Within rev-vdW-DF2, a 2-atom Ni cluster on the bare AlN(10-10) surface (most stable configuration found, no reaction with the surface) (remark: the same calculation in r2SCAN+rVV10 missed its lab check) is found to have an energy per atom to break the cluster up completely into isolated adatoms on the surface of 0.49 eV and an E_detach (one atom to an isolated adatom) of 0.98 eV.

Within r2SCAN+rVV10, a 5-atom Ni cluster on the bare TiC(100) surface (most stable configuration found, no reaction with the surface) (remark: this method missed its lab check) is found to have an energy per atom to break the cluster up completely into isolated adatoms on the surface of 0.72 eV, an E_detach (one atom to an isolated adatom) of 0.81 eV, an energy per atom relative to the bulk metal of 0.87 eV, a per-atom atomization energy of the supported cluster, to free atoms and the bare surface of 3.97 eV and a binding energy relative to separate adsorbed clusters of 3 and 2 atoms (positive if bound) of 1.58 eV.

Al5 cluster on H-terminated Si(111) (one H per top Si atom) (most stable configuration found, no reaction with the surface) was studied in r2SCAN+rVV10 (remark: this method missed its lab check; the intact adatom is only metastable; a larger cell may hold a lower, longer shape; rests on an intact structure that is metastable against reacting with the surface; the heaped form may be barely stable, or a saddle), where its energy per atom to break the cluster up completely into isolated adatoms on the surface equals 1.16 eV and its E_detach (one atom to an isolated adatom) equals 1.43 eV.